DFT results

We ran scalar-relativistic CCSD(T) on a single gas-phase pair of neutral Mg and S atoms (lowest electronic state found, classical scattering by the repulsive part of the potential, by centre-of-mass energy) (remark: not checked against measurements) and found that its momentum transfer cross-section σmt at a collision energy of 100 eV is 2.68 Å², its momentum transfer cross-section σmt at a collision energy of 300 eV is 1.43 Å², its momentum transfer cross-section σmt at a collision energy of 1000 eV is 0.664 Å² and its momentum transfer cross-section σmt at a collision energy of 3000 eV is 0.263 Å². When a single gas-phase pair of neutral Na and In atoms (lowest electronic state found, classical scattering by the repulsive part of the potential, by centre-of-mass energy) is calculated with scalar-relativistic ωB97M-V (remark: not checked against measurements), the momentum transfer cross-section σmt at a collision energy of 100 eV is 3.60 Å², the momentum transfer cross-section σmt at a collision energy of 300 eV is 2.15 Å², the momentum transfer cross-section σmt at a collision energy of 1000 eV is 1.05 Å² and the momentum transfer cross-section σmt at a collision energy of 3000 eV is 0.496 Å².